With HSE06 hybrid DFT, we obtain for a neutral H interstitial in Ni4CuIn [F-43m] (24-atom cell) (remark: not the ground state; doubtful) a density of states within about 0.4 eV of the Fermi level of 0.584 states/eV per atom. With HSEsol, we obtain for a Ta dopant on a Mo site ($\mathrm{Ta_{Mo}}$) in W$_{3}$Mo [#12] (1 in 8) a density of states within about 0.4 eV of the Fermi level of 0.351 states/eV per atom. With r2SCAN meta-GGA, we obtain for CaMg$_{4}$Ge$_{3}$ [#123] a density of states within about 0.4 eV of the Fermi level of 0.155 states/eV per atom. With MS-PBEl, we obtain for a Bi dopant on a Sn site ($\mathrm{Bi_{Sn}}$) in Zr$_{6}$AuSn [#200] (1 in 4) a density of states within about 0.4 eV of the Fermi level of 0.839 states/eV per atom. With DFT (PBEsol), we obtain for Ni$_{2}$CuAl$_{4}$ [#12] a density of states within about 0.4 eV of the Fermi level of 0.315 states/eV per atom. Calculations on Ta$_{3}$NbTi$_{2}$C$_{6}$ [#156] with HSE06 hybrid DFT yield a density of states within about 0.4 eV of the Fermi level of 0.270 states/eV per atom. Calculations on neutral interstitial N ($\mathrm{N_{i}}$) in Hf$_{3}$GaC$_{2}$ [#194] (36-atom cell) with TASK yield a density of states within about 0.4 eV of the Fermi level of 0.215 states/eV per atom. With DFT-LDA, we obtain for a Hf dopant on a Zr site ($\mathrm{Hf_{Zr}}$) in Zr$_{3}$Mo$_{3}$N$_{4}$ [#155] (1 in 12) a density of states within about 0.4 eV of the Fermi level of 0.516 states/eV per atom.